Simulation summary

silver ditungstate (P-1), interstitial H atom (Hᵢ)
functional: DD-RSH-CAM
transition level ε(+/0) measured from the VBM: 3.16 eV
transition level ε(+/0) measured down from the CBM: 0.83 eV
transition level ε(0/−) measured from the VBM: 3.41 eV
transition level ε(0/−) measured down from the CBM: 0.58 eV

niobium trisulfide (P2₁/c), P incorporated on the S sublattice (P_S), site 4e at 0.13 0.07 0.92
functional: r2SCAN+rVV10 with HSE06 band edges
transition level ε(+/0) measured from the VBM: 0.52 eV
transition level ε(+/0) measured down from the CBM: 0.58 eV
transition level ε(0/−) measured from the VBM: 0.93 eV
transition level ε(0/−) measured down from the CBM: 0.17 eV